Computed values

Q: What does DFT (r2SCAN) give for Zn3Al3O8 (space group R-3m)?
A: The compression modulus is 197 GPa.

Q: What does DFT (r2SCAN) give for Hf2ZrO6 (space group P21/c)?
A: The compression modulus is 199 GPa.

Task: estimate the DFT (r2SCAN) result for Sr4Co3O10 (space group P21/c).
Answer: compression modulus 115 GPa

Q: What does DFT (r2SCAN) give for ordered Hf0.5Ti1.5N (space group Amm2)?
A: The compression modulus is 210 GPa.

Q: What does DFT (r2SCAN) give for TaNbSi (space group Pnma)?
A: The compression modulus is 210 GPa.

Task: estimate the DFT (r2SCAN) result for Co4GaAl3 (space group Im-3m).
Answer: compression modulus 177 GPa

Q: What does DFT (r2SCAN) give for Ti10O19 (space group C2/m)?
A: The compression modulus is 185 GPa.

Q: What does r²SCAN+U give for CaMnF4 (space group P4/mmm)?
A: The compression modulus is 101 GPa.

Task: estimate the DFT (r2SCAN) result for CdMo4S8 (space group P63/mmc).
Answer: compression modulus 25 GPa

Q: What does DFT (r2SCAN) give for NaBa2Y3Ag3Te9 (space group Cmcm)?
A: The compression modulus is 33 GPa.

Q: What does r²SCAN+U give for CuNiVO4 (space group P-1)?
A: The compression modulus is 46 GPa.

Q: What does DFT (r2SCAN) give for Li2Pt2Ti2O9 (space group P-3c1)?
A: The compression modulus is 120 GPa.